Computed values

r²SCAN with HSE06 band edges gives the Te_Ag defect in ordered AgTe₀.₅S₁.₅ [Cc] (Wyck. 4a, frac. coords. 0.0 0.28 0.46, most defect-favoring growth limit) (remark: further charges may be stable) a formation energy with Fermi level at valence band top (charge +3) of -0.29 eV, a formation energy with Fermi level at valence band top (charge +2) of 0.04 eV, a formation energy with Fermi level at valence band top (charge +1) of 0.25 eV, a formation energy with Fermi level at valence band top (charge 0) of 1.34 eV and a formation energy with Fermi level at valence band top (charge -1) of 2.38 eV.
r²SCAN with HSE06 band edges predicts that the F_S defect in Dy₂ZnS₄ [Pnma] (4c site at fractional coordinates (0.07, 0.25, 0.74), growth optimized for forming this defect) has a formation energy with Fermi level at valence band top (charge +1) of -0.86 eV, a formation energy with Fermi level at valence band top (charge -1) of 4.85 eV and a formation energy with Fermi level at valence band top (charge -2) of 8.32 eV.
r²SCAN with HSE06 band edges predicts that the Liᵢ defect in Ge(SeO₃)₂ [P2₁/c] (growth conditions most conducive to defect formation) (remark: further charges may be stable) has a formation energy with Fermi level at valence band top (charge +1) of -1.99 eV.
r²SCAN with HSE06 band edges gives the Hᵢ defect in chalcopyrite ZnSnN₂ (growth conditions most conducive to defect formation) a formation energy with Fermi level at valence band top (charge +1) of -0.46 eV and a formation energy with Fermi level at valence band top (charge 0) of 0.71 eV.
r²SCAN with HSE06 band edges predicts that O vacancy in AlAsO4 [P3121] (site 6c at 0.11 0.7 0.28, in the growth that favours it most) (remark: further charges may be stable) has a formation energy with Fermi level at valence band top (charge +1) of -0.15 eV and a formation energy with Fermi level at valence band top (charge 0) of 1.89 eV.
r²SCAN with HSE06 band edges gives the Hᵢ defect in orthorhombic BaTiO₃ (growth conditions most conducive to defect formation) (remark: further charges may be stable; By its imaginary polar vibration the perfect crystal would distort at 0 K, and these numbers are for the undistorted form) a formation energy with Fermi level at valence band top (charge +1) of -1.39 eV, a formation energy with Fermi level at valence band top (charge 0) of 2.11 eV and a formation energy with Fermi level at valence band top (charge -1) of 6.66 eV.
r²SCAN+rVV10 with HSE06 band edges predicts that the F_Se defect in Bi₂Se₃ [C2/m] (Wyckoff 4i, x = 0.43, y = 0, z = 0.14, growth conditions giving the defect its lowest formation energy) has a formation energy with Fermi level at valence band top (charge +1) of -0.01 eV and a formation energy with Fermi level at valence band top (charge 0) of 0.83 eV.
r²SCAN with HSE06 band edges predicts that the Vac_Er defect in NaErO₂ [C2/c] (4e site at (0, 0.31, 0.25), most favorable growth conditions for the defect) (remark: further charges may be stable) has a formation energy with Fermi level at valence band top (charge +3) of 4.17 eV, a formation energy with Fermi level at valence band top (charge +2) of 3.93 eV, a formation energy with Fermi level at valence band top (charge +1) of 4.26 eV, a formation energy with Fermi level at valence band top (charge 0) of 5.31 eV, a formation energy with Fermi level at valence band top (charge -1) of 6.89 eV and a formation energy with Fermi level at valence band top (charge -2) of 7.09 eV.
r²SCAN with HSE06 band edges gives O on P's site in Zn2GeSiP4 [I-4] (in the growth that favours it most) a formation energy with Fermi level at valence band top (charge +1) of 1.59 eV, a formation energy with Fermi level at valence band top (charge 0) of 2.47 eV and a formation energy with Fermi level at valence band top (charge -1) of 3.46 eV.
r²SCAN with HSE06 band edges gives interstitial H in Ca5SeS4 [C2/m] (in the growth that favours it most) a formation energy with Fermi level at valence band top (charge +1) of 0.29 eV and a formation energy with Fermi level at valence band top (charge -1) of 4.26 eV.
r²SCAN with HSE06 band edges predicts that the Li_Mg defect in La₂MgNiO₆ [R-3] (growth conditions most conducive to defect formation) has a formation energy with Fermi level at valence band top (charge +1) of 1.11 eV, a formation energy with Fermi level at valence band top (charge 0) of 1.45 eV and a formation energy with Fermi level at valence band top (charge -1) of 1.81 eV.
r²SCAN with HSE06 band edges predicts that the Pb_Bi defect in eulytite-type Bi₄Ge₃O₁₂ (growth conditions most conducive to defect formation) has a formation energy with Fermi level at valence band top (charge +1) of 0.25 eV, a formation energy with Fermi level at valence band top (charge 0) of 1.14 eV and a formation energy with Fermi level at valence band top (charge -1) of 2.51 eV.
r²SCAN+rVV10 with HSE06 band edges gives the Te_Hg defect in Hg₂ZnTe₃ [Cc] (Wyck. 4a, frac. coords. 0 0.08 0, most defect-favoring growth limit) a formation energy with Fermi level at valence band top (charge +2) of 1.29 eV, a formation energy with Fermi level at valence band top (charge +1) of 1.33 eV, a formation energy with Fermi level at valence band top (charge 0) of 1.60 eV, a formation energy with Fermi level at valence band top (charge -1) of 2.49 eV and a formation energy with Fermi level at valence band top (charge -2) of 3.30 eV.
r²SCAN+rVV10 with HSE06 band edges predicts that Ag vacancy in AgCd2InS4 [I-42m] (in the growth that favours it most) has a formation energy with Fermi level at valence band top (charge +1) of 1.65 eV, a formation energy with Fermi level at valence band top (charge 0) of 1.63 eV and a formation energy with Fermi level at valence band top (charge -1) of 1.73 eV.
r²SCAN with HSE06 band edges predicts that P on As's site in VRuAs [F-43m] (in the growth that favours it most) has a formation energy with Fermi level at valence band top (charge 0) of 0.58 eV.
r²SCAN with HSE06 band edges gives F on O's site in RbLiMoO4 [Cc] (site 4a at 0.24 0.21 0.57, in the growth that favours it most) a formation energy with Fermi level at valence band top (charge +1) of -2.15 eV, a formation energy with Fermi level at valence band top (charge 0) of 1.77 eV and a formation energy with Fermi level at valence band top (charge -1) of 7.24 eV.